Calculated properties

## monoclinic HfO2, nitrogen interstitial defect, net spin 1 μB at charge +2 and 0 μB at charge +1
r2SCAN results
remark: the host also self-traps holes; from an extrapolated curve; such barriers missed their lab check, and real ones can be far lower
classical thermal barrier for hole capture from the 1D configuration-coordinate model, starting charge state +1: 0.05 eV
Marcus-theory energy barrier to hole capture, initial charge +1: 0.06 eV